Calculated properties

| crystal | space group | case | functional | remark | result |
|---|---|---|---|---|---|
| ScPtSn | P63mc | - | LAK | doubtful | density of states within about 0.2 eV of the Fermi level 0.622 states/eV per atom |
| Ta2NbWRu2 | Cmmm, no. 65 | - | MACE-MPA-0 (machine-learned potential) | without LO-TO splitting | highest zone-center phonon frequency 203 cm⁻¹ |
| Ba3LaO4 | C2/m | -1.5% biaxial strain in the (001) plane | DFT (PBEsol) | - | volume 19.0 Å³ per atom |
| CeZn2GaAl | Imm2 | - | DFT (PBEsol) | - | net magnetic moment 0.14 μB per atom |
| Mg2CdZnO4 | I-42m, no. 121 | (001) plane strained biaxially by +0.8% | DFT (r2SCAN) | - | static dielectric constant 7.4 |
| BaCu2Sn | R-3m, no. 166 | - | SevenNet-0 (machine-learned potential) | - | shear modulus (Hill average) 17.24 GPa; Young's modulus (Hill average) 46.09 GPa; elastic constant C11 87.84 GPa; elastic constant C12 51.10 GPa; elastic constant C13 27.03 GPa; elastic constant C33 57.86 GPa |
| magnesium silicon arsenide | Pna21, no. 33 | - | hybrid DFT (HSE06) | - | density 3.568 g/cm³; mean distance to the nearest neighbour 2.411 Å; lattice constant a 6.856 Å; lattice constant b 8.312 Å; lattice constant c 6.606 Å; mean distance from the Si site to its 4 nearest neighbours 2.359 Å |
| In5PN2Sb2 | C2/m, no. 12 | - | DFT (PBEsol) | - | density 7.276 g/cm³; mean distance to the nearest neighbour 2.512 Å; lattice constant a 13.99 Å; lattice constant b 3.390 Å; lattice constant c 10.31 Å; β of the conventional cell 125.1 ° |
| platinum diboride | Pmmn, no. 59 | - | DFT-LDA | - | density of states within about 0.2 eV of the Fermi level 0.305 states/eV per atom |
| Ta4WMoPt2 | Amm2, no. 38 | - | vdW-DF3-opt1 | doubtful: it includes the strain energy of another functional's geometry | formation energy -0.31 eV per atom |
| strontium orthogermanate | I4/mmm, no. 139 | (001) plane strained biaxially by +2% | PBEsol+D3(BJ)-ATM | - | energy relative to the unstrained cell 7.401 meV/atom; mean in-plane stress, positive in tension 4.501 GPa |
| Zr2Co | I4/mcm | - | EAM (force field) | doubtful: it relaxed to a cell whose proportions differ from the given one's by over 8%; without LO-TO splitting | highest zone-center phonon frequency 267 cm⁻¹ |